{"compound": "Ti6Rb2O13", "space_group": "C2/m", "method": "DFT (r2SCAN)", "modulus of rigidity [GPa]": 61, "E-modulus [GPa]": 158}